First-principles data

Crystal & Theory & Remark & ε$_{∞}$ & Static dielectric constant κ \\
\hline
amorphous TiGeHfLaO$_{x}$ (Ti:Ge:Hf:La = 36:31:26:7) & r2SCAN+rVV10 & a learned potential made the glass & 4.17 & 18.5 \\
amorphous Ga–As–S (28 at.% Ga, 36 at.% As and 36 at.% S) & r2SCAN+rVV10 & a learned potential made the glass & 8.68 & 14.6 \\
amorphous As30Ge11Te59 & r2SCAN+rVV10 & a learned potential made the glass & 14.6 & 20.3 \\
amorphous Zr64Lu18La13Hf5 oxide & r2SCAN+rVV10 & a learned potential made the glass & 4.42 & 21.9 \\
amorphous SiBO$_{x}$ (Si:B = 61:39) & r2SCAN+rVV10 & a learned potential made the glass & 2.15 & 3.71 \\
amorphous Hf-Sc-O-N (cation ratio Hf:Sc = 91:9, N/(N+O) = 0.07) & r2SCAN+rVV10 & a learned potential made the glass & 4.62 & 20.7 \\
amorphous Si-Mg-O-N (cation ratio Si:Mg = 63:37, N/(N+O) = 0.3) & r2SCAN+rVV10 & a learned potential made the glass & 2.95 & 7.85 \\
amorphous Al54Hf26Si12La8 oxide & r2SCAN+rVV10 & a learned potential made the glass & 3.27 & 12.2 \\
amorphous AlMgSiO$_{x}$ (Al:Mg:Si = 40:31:29) & r2SCAN+rVV10 & a learned potential made the glass & 2.63 & 8.20 \\
amorphous In54Sn25Zn21 oxide & r2SCAN+rVV10 & a learned potential made the glass & 4.45 & 15.8 \\
amorphous Ti67Bi33 oxide & r2SCAN+rVV10 & a learned potential made the glass & 5.59 & 34.8 \\
amorphous Ge–Si–Se (5 at.% Ge, 14 at.% Si and 81 at.% Se) & r2SCAN+rVV10 & a learned potential made the glass & 5.98 & 7.37 \\